## AsBa₂HgSb in P2₁/m, #11, (010)-oriented surface, 14.1 Å film
DFT-r2SCAN results
ionization energy: 3.84 eV

## O₆Si₂Zr in C2/c, #15, (001)-oriented surface, 5.1 Å film
r2SCAN+rVV10 results
ionization energy: 7.44 eV

## MgSSe₃Zn₃ in Cm, #8, (010)-oriented surface, 4.0 Å film
DFT-HSE06 results
ionization energy: 6.80 eV

## AuRb₃Sn₄ in Pmmn, #59, (100)-oriented surface, 17.7 Å film
N12 results
ionization energy: 2.73 eV

## MgLa2O4 in Cmce, (110) surface, 7.5 Å film
DFT-PBEsol results
ionization energy: 4.64 eV

## AgAlHg₂S₄ in I-42m, #121, (100)-oriented surface, 5.8 Å film
DFT (LDA) results
ionization energy: 6.32 eV

## GeO2 in Pnma, (100) surface, 9.7 Å film
revTPSS results
ionization energy: 6.99 eV

## ordered PbSe₀.₆Te₀.₄ in Immm, #71, (010)-oriented surface, 6.3 Å film
HISS+SOC results
ionization energy: 4.69 eV

## CsMo₂O₈V in P-3m1, #164, (10-10)-oriented surface, 9.8 Å film
DFT (LDA) results
ionization energy: 4.75 eV

## BiSbSe₂Te in R3m, #160, sheet, 2 layers
r2SCAN+D4 results
ionization energy: 5.62 eV

## Sb₂Te₃, sulfur at the tellurium position (S_Te) (3-fold site) in a sheet, 1 in 36
DFT-PBEsol results
ionization energy: 4.99 eV

## CdO₆TeTi in P312, #149, (11-20)-oriented surface, 10.3 Å film
DFT-r2SCAN results
ionization energy: 7.77 eV

## Ca₃Ga₂Ge₄ in C2/m, #12, (010)-oriented surface, 4.1 Å film
HISS results
ionization energy: 3.96 eV

## ordered MoS₀.₅Te₁.₅, sheet
DFT-HSE06 results
remark: doubtful
ionization energy: 5.62 eV

## Pb₅SnTe₆ in C2/m, #12, (010)-oriented surface, 13.6 Å film
BEEF-vdW results
ionization energy: 4.76 eV

## KH2N in P21212, (100) surface, 9.2 Å film
DFT-HSE06 results
ionization energy: 4.10 eV

## Sr2Sn in Pnma, (001) surface, 15.0 Å film
SOGGA results
ionization energy: 2.54 eV

## BiGeTe₃ in P-31m, #162, sheet, 1 layer
DFT (LDA) results
ionization energy: 5.48 eV

## Hf₂S₄Se₂Zr, sheet
DFT-HSE06 results
remark: doubtful
ionization energy: 6.56 eV

## Cu2ZnSiS3Se in Cm, (010) surface, 14.8 Å film
DFT-HSE06 results
ionization energy: 6.33 eV

## BaSr2Sc2O6 in I4/mmm, (101) surface, 8.0 Å film
HSEsol results
ionization energy: 5.35 eV

## CsY2TlSe4 in P-6m2, (11-20) surface, 8.3 Å film
DFT-HSE06 results
ionization energy: 4.87 eV

## Ge₃O₄ in Pbam, #55, (010)-oriented surface, 16.7 Å film
DFT-HSE06 results
ionization energy: 6.17 eV

## AlN₂Y in Pna2₁, #33, (010)-oriented surface, 10.5 Å film
r2SCAN+D3(BJ)-ATM results
ionization energy: 4.02 eV